Simulation summary

Within r2SCAN+rVV10, polar orthorhombic (Pca21) ZrO2 with Y on 6.25% of the cation sites and compensating vacancies on 1.56% of the O sites ((111) film at +2% biaxial strain, one quasi-random Zr30Y2O63 cell, uniform polarization reversal through the tetragonal structure) (remark: the tetragonal structure is distorted) is found to have a saddle-point volume per cation site of 34.82 Å3 and a calculated band-gap energy (at the transition state) of 4.03 eV.
A Ga atom (bonded to 4 O; 3.72 Å from the defect) at an O vacancy holding one H (charge -1; as H on metal; the missing O was bonded to 1 In and 2 Zn; nearest metals Zn at 1.9 Å, Zn at 2.3 Å, Zn at 2.9 Å, In at 2.9 Å and Zn at 3.3 Å) in a-InGaZnO (In:Ga:Zn = 1:1:2) was studied in LAK on r2SCAN geometries (remark: such values missed their lab check; a learned potential made the glass; it may ionize in a larger cell; metals trap two of the electrons, and in HSE06 such forms are almost never as stable as charge +1; includes a lasting rearrangement of the glass), where its ⁷¹Ga QCC (C_Q) equals 15.4 MHz.
Within HSE06 on r2SCAN+rVV10 geometries, Zn+Nb co-substituted GaN in the zinc blende structure (cation site fractions: Zn 16.7%, Nb 8.33%) (stress-free, one quasi-random Ga36Zn8Nb4N48 cell) (remark: not checked against measurements) is found to have a highest occupied level relative to that of the wurtzite phase, aligned at the anions of 0.28 eV and a CBM offset from the wurtzite phase with alignment at the anions of -0.48 eV.
Within HSE06, the point defect Ir_i in diamond cubic elemental silicon (in its lowest form at each charge) is found to have a triply degenerate eigenvalue of the elastic dipole tensor (q = -1, EF = Ev, > 0 for dilatation of the crystal) of 5.0 eV.
the gas-phase reaction SnMe3(NH2) → SnMe3 + NH2 was studied in a collision-limit estimate on r2SCAN-D4//PBE0-D3(BJ) (remark: not checked against measurements), where its common logarithm of an upper bound on the high-pressure-limit rate constant in s⁻¹ at 200 °C equals -15.5, its common logarithm of an upper bound on the high-pressure-limit rate constant in s⁻¹ at 300 °C equals -9.7 and its common logarithm of an upper bound on the high-pressure-limit rate constant in s⁻¹ at 400 °C equals -5.7.
the gas-phase ion-pair formation e⁻ + ScMe2(OH) → ScMe2⁺ + OH⁻ + e⁻ was studied in CCSD(T)//ωB97X-D3(BJ) (remark: not checked against measurements), where its thermochemical threshold at 0 K equals 10.04 eV.
Within B2GP-PLYP-D3(BJ)//ωB97X-D3(BJ), the gas-phase dissociative electron attachment e⁻ + TaF3Cl → TaF2Cl + F⁻ (remark: not checked against measurements) is found to have a thermochemical threshold at 0 K of 2.41 eV.
Interstitial Cl in wurtzite AlN in P63mc (charge +1) was studied in HSE06, where its separation of chlorine from its 2nd nearest neighbouring nitrogen atom equals 2.25 Å and its k_stretch(Cl–N) for the 2nd closest N atom to Cl equals 4.2 eV/Å².
Within RPBE on rescaled r2SCAN geometries, a freestanding 1.52-nm-diameter nanowire oriented along the [100] direction of cubic columbium in Im-3m (33 atoms per repeat) (remark: not checked against measurements) is found to have an energy per atom relative to the bulk crystal at 0 K of 0.629 eV per atom and an effective surface energy γ_eff at 0 K (excess energy per nominal area) of 2.07 J/m2.
The reaction [C4H7O]* + Hf(NMe2)4 → NMe2* + [C4H7O]Hf(NMe2)3* (Hf(NMe2)4 = tetrakis(dimethylamido)hafnium) at a full inhibitor layer of butanal (bound by butanal → C4H7O* + H*; 3.8 per nm²), less one molecule per cell, on bare C54-TiSi2(001) (1.57 nm² cell, gas at 10 Pa) was studied in transition-state theory on rev-vdW-DF2//r2SCAN+rVV10 (remark: not checked against measurements; an unconfirmed saddle; the product can fall back, so it assumes a further step that takes 1 s; the slab has a lower form; with estimated vibrations), where its base-10 logarithm of the per-site net rate in s⁻¹ at 150 °C, assuming no competing reactions equals -18.3, its base-10 logarithm of the per-site net rate in s⁻¹ at 250 °C, assuming no competing reactions equals -18.4 and its base-10 logarithm of the per-site net rate in s⁻¹ at 350 °C, assuming no competing reactions equals -18.5.
the water-solvated [Ni(S2O3)(H2O)5] complex (octahedral, triplet, ligand bound by 1 S; ligand, in any protonation state: thiosulfate) was studied in B3LYP-D4/C-PCM with no outer waters, where its bond length between Ni and the ligand S atom equals 2.420 Å, its length of the shortest Ni–OH₂ bond equals 2.095 Å and its maximum Ni–O distance to coordinated water equals 2.133 Å.
The reaction BuPO3H2 → O2P(OH)Bu* + H* (by O-H scission; BuPO3H2 = butylphosphonic acid) on non-crystalline HfO2 with 6.7 surface OH groups per square nanometer (1.19 nm² cell, gas at 10 Pa) was studied in transition-state theory on optB88-vdW//r2SCAN+rVV10 (remark: r2SCAN+rVV10 missed its lab check on sticking probabilities; a lower path may exist; one patch of a glass that a learned potential made; the product can fall back, so it assumes a further step that takes 1 s; with estimated vibrations), where its base-10 logarithm of the per-site net rate in s⁻¹ at 150 °C, assuming no competing reactions equals -1.0, its base-10 logarithm of the per-site net rate in s⁻¹ at 250 °C, assuming no competing reactions equals -1.0, its base-10 logarithm of the per-site net rate in s⁻¹ at 350 °C, assuming no competing reactions equals -1.1 and its base-10 logarithm of the per-site net rate in s⁻¹ at 450 °C, assuming no competing reactions equals -2.7.
The step along [010] on the (100) surface of TiN in Fm-3m (unreconstructed, one layer high, from the vicinal (601) surface with terraces 12.6 Å wide) was studied in RPBE on rescaled PBEsol geometries (remark: the same calculation in r2SCAN+rVV10 missed its lab check), where its formation energy per step-edge period equals 777 meV and its step line energy equals 181.6 meV/Å.
an orthorhombic (Pca2_1) Hf0.5Zr0.5O2(111) ferroelectric capacitor with Ru(0001) electrodes at zero bias (6 cation planes thick, ordered alloy, hcp Ru strained to fit the film, abrupt single-domain model, polarization counted from cubic fluorite, polarized from bottom to top, with one O vacancy just above cation plane 4 from the bottom (by its place in the cubic fluorite), on a site that is fourfold in the bulk, one per 45 Å², neutral cell, planes counted from the interface that the polarization points away from) was studied in r2SCAN+rVV10 (remark: not checked against measurements), where its polar cation–anion offset (out of plane, cation plane no. 1) equals 0.15 Å, its polar cation–anion offset (out of plane, cation plane no. 2) equals 0.18 Å, its polar cation–anion offset (out of plane, cation plane no. 3) equals 0.18 Å, its polar cation–anion offset (out of plane, cation plane no. 4) equals 0.18 Å, its polar cation–anion offset (out of plane, cation plane no. 5) equals 0.20 Å and its polar cation–anion offset (out of plane, cation plane no. 6) equals 0.25 Å.
The band of the symmetric Si-Cl stretch of Cl bonded to Si (mixed with the skeletal bend at Si bonded to C, two Cl and O; one mode per cell) at the reacting site after the step O-H* + Si(nPr)Cl3 → O-Si(nPr)Cl2* + HCl on amorphous SiO2 with 4.1 OH per nm² (1.5 nm² cell) was studied in r2SCAN+rVV10 (remark: such values missed their lab check in r2SCAN+rVV10; one small patch, and a learned potential made the glass; the product may have lower forms; less sure, as it couples to atoms that were held), where its harmonic frequency equals 504 1/cm and its harmonic vibrational frequency upon H-to-D isotopic substitution equals 484 1/cm.
A surface Ru atom (bonded to H and 9 Ru; level with the adsorbate-free surface's top heavy atom; one of 4 alike) beside reacted SiH3Cl (split into ClSi (on Ru) and 3 × H (on Ru)) on adsorbate-free Ru(0001) (coverage 0.99 per nm²) was studied in r2SCAN ΔSCF on r2SCAN+rVV10 geometries (remark: its lab check passed, but had no case like this; other products may be lower), where its BE(Ru 3d5/2) relative to the Fermi edge with single-line experimental calibration equals 279.69 eV, its Ru 3d5/2 core-level shift with respect to the substrate line equals -0.30 eV, its initial-state contribution to the Ru 3d5/2 core-level shift relative to the substrate peak equals -0.24 eV and its final-state component of the Ru 3d5/2 CLS (referenced to the substrate line) equals -0.06 eV.
the gas-phase dissociative electron attachment e⁻ + TiMe → Ti + CH3⁻ was studied in PBE0-D3(BJ)//ωB97X-D3(BJ) (remark: not checked against measurements; a ground state's spin is unsure), where its thermochemical threshold at 0 K equals 2.56 eV.
Within PBEsol ΔSCF on r2SCAN+rVV10 geometries, a Zr atom (bonded to 4 N, and to N of the surface) of intact adsorbed Zr(NMe2)4 on amorphous Si3N4 surface with 4.3 NH2 and 4.3 NH groups per nm² (coverage 0.86 per nm²) (remark: not checked against measurements; one small patch, and a learned potential made the glass; the surface is metastable, as it has a lower form; partly dissociated, with a bond stretched by over 18%; a bond of the surface opens; less sure for a transition metal in a compound) is found to have a core-level Zr 3d5/2 binding-energy shift (relative to Zr bonded to 4 N in gaseous Zr(NMe2)4) of -0.31 eV.
Within r2SCAN on r2SCAN+rVV10 geometries, one H2O molecule in organosilicate glass (SiCOH) with two methyl groups to three Si (modelled as Si27C18O45H54) (at one cell's lowest site, centred 2.75 Å from the nearest atom of the undisturbed glass, closest contact H to O 2.10 Å) (remark: not checked against measurements; the glass is a bond-switching model) is found to have an E(host + dissolved gas) − E(host) − E(free gas) of -0.43 eV.
adsorbed Pd cluster of size n = 6 on W(110) (lowest form found, unreacted with the surface) was studied in RPBE (remark: the same calculation in r2SCAN+rVV10 missed its lab check; this method wrongly makes the bulk metal magnetic), where its energy per atom relative to the bulk metal equals -0.92 eV.
wurtzite-type AlN with boron substituted on 16.7% of the cation sites ((0001) film at +2% biaxial strain, one quasi-random Al40B8N48 cell) was studied in LDA (remark: not checked against measurements), where its a-axis lattice parameter equals 3.062 Å and its cell length c equals 4.749 Å.
Within r2SCAN+rVV10, rutile-structured TiO2 with Ti-site co-substitution of 1 La and 1 P per 8-f.u. supercell (lowest arrangement found, stress-free, space group P1, the ideal rutile cell's axes a ≤ b) (remark: not checked against measurements; the rutile cell is partly reconstructed) is found to have a cell length a of 4.671 Å, a b lattice parameter of 5.420 Å, a unit-cell dimension c of 2.890 Å, a V/Z of 35.90 Å3 and a maximum deviation from 90° of the angles between lattice vectors of 10.6 degrees.
Within HSE06 on r2SCAN geometries, a Zn atom (neighbours O at 1.91, 1.93, 2.07 and 2.08 Å; nearest metal Ga at 2.81 Å; 3.98 Å from the defect) at interstitial H (charge 0; as H on metal; nearest metals Zn at 1.7 Å, In at 2.4 Å, Zn at 2.7 Å, Zn at 3.0 Å and Zn at 3.8 Å) in amorphous InGaZnO4 of low density (5.53 g/cm³) (remark: a learned potential made the glass; the structure isn't a minimum in HSE06; the isotropic part lacks core polarization; this form is never the stable one in HSE06) is found to have an A_iso(⁶⁷Zn) of 7.3 MHz, a smallest-magnitude ⁶⁷Zn A-tensor principal component of 6.0 MHz, an intermediate-magnitude principal value of the ⁶⁷Zn hyperfine tensor of 6.8 MHz and a ⁶⁷Zn hyperfine principal value (largest in magnitude) of 9.1 MHz.
Within optB88-vdW//rev-vdW-DF2, the reaction Pt(MeCp)(CH3)* → Pt(CH3)* + (MeCp)* on Si-terminated PtSi(011) (axes b < a < c) (remark: this method puts whole depositions too far uphill) is found to have a surface reaction energy ΔE, each adsorbate in its own cell of -0.25 eV.